Simulation summary

According to GW (G0W0 from PBEsol), BiSbSe2Te [R3m] (remark: doubtful: the gap is so narrow that the bands may be crossed or inverted) has a theoretical electronic band gap of 0.07 eV. In the lab, BiSbSe2Te (phase not stated) shows a band gap of 0.3 eV (single crystal, approximate, bulk gap of topological insulator).
At the SevenNet-l3i5 (machine-learned potential) level, K2NiO2 [I4/mmm] (ε_biax = -3.6% in the (001) plane, all other strains zero) shows an energy difference ΔE with respect to the unstrained lattice of 13.22 meV/atom and an avg. in-plane stress (+ = tension) of -3.017 GPa.
According to r2SCAN+D4, BaCu [P63/mmc] (remark: doubtful: it includes the strain energy of another functional's geometry) has a formation enthalpy of 0.03 eV atom⁻¹.
According to PBE+D3(BJ), CuYTe2 [P-4m2] (remark: doubtful) has an electronic DOS in a window of about ±0.2 eV centered on the Fermi energy of 0.043 states/eV per atom.